DFT results

1. Mg₂LaAg in F4̄3m, Au substituting for Mg (next to 4 Ag and 4 Mg), 1 out of 16: r²SCAN density of states within about 0.4 eV of the Fermi level 0.570 states/eV per atom
2. Ti₄V₃C₂N₅ in P1̄, neutral vanadium vacancy (next to 2 C and 4 N), 28-atom supercell: LDA density of states within about 0.4 eV of the Fermi level 0.392 states/eV per atom